Calculated properties

DFT (PBEsol) predicts that Cs$_{4}$BaSr$_{3}$As$_{2}$Sb$_{2}$ (Fmm2) has an electron effective mass of 0.22 mₑ.

r2SCAN+D3(BJ)-ATM gives Cs$_{5}$AuBr$_{4}$ (I4/mmm) an electron effective mass of 0.51 mₑ.

DFT (PBEsol) predicts that Rb$_{4}$Sr$_{4}$AsPBi$_{2}$ (I4mm) has an electron effective mass of 0.18 mₑ.

DFT (r2SCAN) gives Rb$_{3}$K$_{2}$AgSb$_{2}$ (R$\bar{3}$m) an electron effective mass of 0.20 mₑ.

HISS gives Zn$_{2}$Sn$_{2}$BiP$_{2}$As (C2) an electron effective mass of 0.07 mₑ.

optB86b-vdW predicts that AcLaTl$_{2}$Se$_{4}$ (P2/m) (remark: doubtful) has an electron effective mass of 1.19 mₑ.

DFT (PBEsol) gives Na8SF6 (R-3) an electron effective mass of 0.48 mₑ.

DFT-LDA gives In$_{4}$S$_{4}$TeSe (Imm2) an electron effective mass of 0.20 mₑ.

DFT (r2SCAN) predicts that Sn$_{5}$SSe$_{2}$Te$_{2}$ (R3m) (remark: doubtful: the gap is so narrow that the bands may be inverted) has an electron effective mass of 0.17 mₑ.

LAK gives MgTiRhAl (F$\bar{4}$3m) an electron effective mass of 1.38 mₑ.

DFT (r2SCAN) gives Ga$_{4}$AlSbAs$_{4}$ (R3m) (remark: doubtful: the gap is so narrow that the bands may be inverted) an electron effective mass of 0.05 mₑ.

TASK gives CaBi$_{2}$S$_{2}$O$_{2}$ (Cm) an electron effective mass of 0.75 mₑ.